Simulation summary

* (001) Al<sub>2</sub>PdPt<sub>8</sub> surface in #12, 11.9 Å thick film: r²SCAN specific surface energy 1.9 J/m²
* (11-20) NiRhBa<sub>2</sub> surface in #160, 4.2 Å thick film: HSE (remark: doubtful: it includes the strain energy of another functional's geometry) specific surface energy 0.4 J/m²
* Ta4Ga2C in Pbam, (100) surface, 7.2 Å film: r²SCAN specific surface energy 2.4 J/m²
* (11-20) GaZnAg<sub>2</sub>Ca<sub>4</sub> surface in #166, 10.3 Å thick film: WC (remark: doubtful: it includes the strain energy of another functional's geometry) specific surface energy 0.9 J/m²
* ZrCu2Sn in P63/mmc, (10-10) surface, 3.7 Å film: GGA-PBEsol specific surface energy 1.9 J/m²
* tungsten diarsenide (WAs<sub>2</sub>) in #12, (010) face, 4.9 Å thick film: GGA-PBEsol specific surface energy 1.6 J/m²
* (001) Co<sub>3</sub>FeGe surface in #63, 5.9 Å thick film: optB88-vdW (remark: doubtful: it includes the strain energy of another functional's geometry) specific surface energy 2.1 J/m²
* (100) GaPd<sub>2</sub>Sr<sub>2</sub> surface in #43, 7.6 Å thick film: r²SCAN (remark: doubtful: it includes the strain energy of another functional's geometry) specific surface energy 0.9 J/m²
* (100) Zn<sub>2</sub>MgS<sub>2</sub>Te surface in #44, 4.0 Å thick film: r²SCAN specific surface energy 0.3 J/m²
* LaAg2Zn in R-3m, (11-20) surface, 9.1 Å film: PET-OMat-S (machine-learned potential) specific surface energy 0.8 J/m²
* (110) CsCl-type cesium hydride surface in #221, 13.1 Å thick film: WC (remark: doubtful: it includes the strain energy of another functional's geometry) specific surface energy 0.2 J/m²
* (010) Ni<sub>3</sub>Pt surface in #12, 6.5 Å thick film: GGA-PBEsol specific surface energy 2.5 J/m²
* (10-10) Al<sub>3</sub>CuNi<sub>2</sub>Y<sub>3</sub> surface in #189, 12.1 Å thick film: HSE (remark: doubtful: it includes the strain energy of another functional's geometry) specific surface energy 1.6 J/m²
* (11-20) ZnSrOTe surface in #186, 6.2 Å thick film: GGA-PBEsol specific surface energy 0.5 J/m²
* (010) La<sub>6</sub>CO<sub>5</sub> surface in #12, 10.9 Å thick film: r²SCAN specific surface energy 1.1 J/m²
* YPd2Sn2 in P4/nmm, (100) surface, 6.6 Å film: rev-vdW-DF2 (remark: doubtful: it includes the strain energy of another functional's geometry) specific surface energy 1.1 J/m²
* vanadium (V) in #223, (001) face, 6.5 Å thick film: r2SCAN+D3(BJ)-ATM specific surface energy 3.2 J/m² [measured: V (bcc, Im-3m): mean surface energy = 2.5 J/m²]
* (110) AlSc<sub>5</sub>Mg<sub>4</sub> surface in #123, 7.4 Å thick film: HISS (remark: doubtful: it includes the strain energy of another functional's geometry) specific surface energy 1.3 J/m²
* (110) NbTi surface in #123, 14.5 Å thick film: vdW-DF-cx (remark: doubtful: it includes the strain energy of another functional's geometry) specific surface energy 2.3 J/m²
* BaAuIn3 in I4mm, (100) surface, 7.1 Å film: r²SCAN specific surface energy 0.7 J/m²
* (110) ZnCuScMg surface in #216, 6.8 Å thick film: HSE (remark: doubtful: it includes the strain energy of another functional's geometry) specific surface energy 1.3 J/m²
* (010) SnGaAu<sub>3</sub> surface in #11, 6.3 Å thick film: WC (remark: doubtful: it includes the strain energy of another functional's geometry) specific surface energy 1.0 J/m²
* YScN2 in I41/amd, (001) surface, 9.3 Å film: MS2 (remark: doubtful: it includes the strain energy of another functional's geometry) specific surface energy 1.2 J/m²
* (100) Sn<sub>7</sub>Y<sub>3</sub> surface in #65, 6.5 Å thick film: PET-OMAD-S (machine-learned potential) (remark: doubtful: the cells may differ in a second way, such as a distortion that only some of them made, so their differences needn't come from the stated change) specific surface energy 0.9 J/m²
* (001) CoLaSr surface in #63, 3.9 Å thick film: GGA-PBEsol specific surface energy 0.6 J/m²
* (010) ZnCu<sub>2</sub>SiSSe<sub>3</sub> surface in #8, 15.4 Å thick film: LDA (remark: doubtful: it includes the strain energy of another functional's geometry) specific surface energy 0.7 J/m²
* (110) Mo<sub>4</sub>W<sub>4</sub>Nb<sub>3</sub> surface in #12, 8.9 Å thick film: PET-OMat-S (machine-learned potential) specific surface energy 2.9 J/m²
* (101) Bi<sub>2</sub>SnGa<sub>2</sub> surface in #139, 7.5 Å thick film: r²SCAN specific surface energy 0.2 J/m²
* (11-20) ScRbS<sub>2</sub> surface in #166, 9.5 Å thick film: r²SCAN specific surface energy 0.6 J/m²
* Hf5NbRu4 in P4/mmm, (110) surface, 9.1 Å film: r²SCAN specific surface energy 2.3 J/m²
* (100) GaIn<sub>4</sub>As<sub>5</sub> surface in #82, 4.7 Å thick film: MS0 (remark: doubtful: it includes the strain energy of another functional's geometry) specific surface energy 0.9 J/m²
* (100) UGeTe surface in #139, 8.1 Å thick film: MACE-MPA-0 (machine-learned potential) specific surface energy 1.0 J/m²